[PET-OMAD-S (machine-learned potential)] hexagonal Cs2WO3 (space group P-62c): wavenumber of the lowest-lying optical phonon at the Brillouin zone centre (negative if imaginary) = -34.57 cm-1
[MACE-MPA-0 (machine-learned potential)] Ta5Al (space group Cmmm): wavenumber of the lowest-lying optical phonon at the Brillouin zone centre (negative if imaginary) = 60.76 cm-1
[rVV10] triclinic C8H9N3O2Se2 (space group P-1): wavenumber of the lowest-lying optical phonon at the Brillouin zone centre (negative if imaginary) = 36.09 cm-1
[PET-MAD-S 1.6 (machine-learned potential)] tetragonal Zr2GeSb3 (space group P-4m2): wavenumber of the lowest-lying optical phonon at the Brillouin zone centre (negative if imaginary) = 75.25 cm-1